Computed values

Crystal  Symmetry  Theory  Total (electronic + ionic) dielectric constant
monoclinic HfCl4  P2/c  r2SCAN and r2SCAN+rVV10  5.5
monoclinic Ag2Al2Se3S  C2  r²SCAN  8.3
Mn2GeO4  Pbam  r2SCAN+U and HSE06  14.9
hexagonal La2Si3O9  P63/m  r²SCAN  9.1
trigonal Na2Pt(OH)6  P-3  r2SCAN and r2SCAN+rVV10  5.9
orthorhombic BaSrSn  Pnma  r²SCAN  27.7
monoclinic Ba2ErCl7  P21/c  r2SCAN and r2SCAN+rVV10  8.7
Sr5Bi2O2  P4/mmm  r2SCAN and r2SCAN+rVV10  18.2
orthorhombic NpO2(IO3)  Pna21  r2SCAN and HSE06  8.2
tetragonal Y2GeWO8  I-4  r²SCAN  16.3
AgOCN  P21/m  r2SCAN and r2SCAN+rVV10  7.0
orthorhombic CaU(PO4)2  Pnma  r2SCAN+U and HSE06  10.4